First-principles data

PBEsol run on Ga2AlBAs4 in P-42m, no. 111 (remark: doubtful) finished: ε(0) = 14.5
r²SCAN+D4 run on BeCdSe2 in P-4m2, no. 115 finished: ε(0) = 9.4
PBEsol run on InAl4P4As in R3m, +2% uniaxial strain along [1-100], other dimensions held finished: ε(0) = 11.5
PBEsol run on GaAl3P2Sb2 in P-4m2, no. 115, +2% uniaxial strain along [001], other dimensions held (remark: doubtful) finished: ε(0) = 13.6